First-principles data

## W2HfMg4O12 in R-3, #148
r2SCAN meta-GGA results
density: 6.82 g/cm³
energy above competing phases: 49 meV/atom
cohesive energy: 6.18 eV/atom

## WV4TiSi2 in Pm, #6
r2SCAN meta-GGA results
density: 7.55 g/cm³
cohesive energy: 5.52 eV/atom
states at Fermi level: 1.096 per eV per atom

## Ag2Au3In in R32
r2SCAN meta-GGA results
density: 14.17 g/cm³
energy above competing phases: 49 meV/atom
cohesive energy: 3.16 eV/atom
states at Fermi level: 0.29 per eV per atom

## KNaLaAgB2O6 in P2_1/c, #14
r2SCAN meta-GGA results
density: 4.32 g/cm³
energy above competing phases: 32 meV/atom
cohesive energy: 5.61 eV/atom

## Pt2MgO4 in P4_2/mmc, #131
r2SCAN meta-GGA results
density: 9.19 g/cm³
energy above competing phases: 296 meV/atom
cohesive energy: 4.51 eV/atom
states at Fermi level: 0.51 per eV per atom

## Sn2TlSbTe2 in P-3m1, #164
r2SCAN meta-GGA results
density: 7.11 g/cm³
energy above competing phases: 62 meV/atom
cohesive energy: 2.77 eV/atom
states at Fermi level: 0.56 per eV per atom

## Bi6Ba5O18 in P321, #150
r2SCAN meta-GGA results
density: 7.74 g/cm³
energy above competing phases: 21 meV/atom
cohesive energy: 4.41 eV/atom
states at Fermi level: 0.10 per eV per atom

## Ag2Mg5Sb4 in I-42m, #121
r2SCAN meta-GGA results
density: 4.64 g/cm³
energy above competing phases: 26 meV/atom
cohesive energy: 2.59 eV/atom

## Ti4ScN5 in Immm, #71
r2SCAN meta-GGA results
density: 5.19 g/cm³
energy above competing phases: 13 meV/atom
cohesive energy: 6.64 eV/atom
states at Fermi level: 0.37 per eV per atom

## HgCdAs2P2 in C2
r2SCAN+rVV10 results
density: 6.20 g/cm³
energy above competing phases: 22 meV/atom
cohesive energy: 2.62 eV/atom

## TiN2 in I4/mmm
r2SCAN meta-GGA results
density: 3.86 g/cm³
energy above competing phases: 152 meV/atom
cohesive energy: 5.93 eV/atom
states at Fermi level: 0.52 per eV per atom

## Li2Ti2CoIrSi2 in I-42d
r2SCAN meta-GGA results
density: 6.97 g/cm³
energy above competing phases: 7 meV/atom
cohesive energy: 4.96 eV/atom

## WScMgLiN4 in Pc, #7
r2SCAN meta-GGA results
density: 5.35 g/cm³
energy above competing phases: 32 meV/atom
cohesive energy: 5.52 eV/atom

## Mn7CuLiTe12 in P-3m1, #164
r2SCAN meta-GGA results
density: 5.79 g/cm³
energy above competing phases: 33 meV/atom
cohesive energy: 3.10 eV/atom
states at Fermi level: 0.36 per eV per atom

## Bi3Pt2PdIr6Hf6Sc3Sb6 in Imm2, #44
r2SCAN meta-GGA results
density: 12.11 g/cm³
energy above competing phases: 38 meV/atom
cohesive energy: 5.83 eV/atom

## CaRe2O8 in P-3
r2SCAN meta-GGA results
density: 4.95 g/cm³
energy above competing phases: -162 meV/atom
cohesive energy: 5.80 eV/atom
measured: CaRe2O8 (phase not stated): density 4.94 g/cm³